Calculated properties

| formula | symmetry | method | DOS within ~0.2 eV of E$_F$ [states/eV per atom] |
|---|---|---|---|
| Ag6InSn | P-6m2 | LAK | 0.281 |
| full-Heusler Ru$_2$TiSi | - | LDA | 0.036 |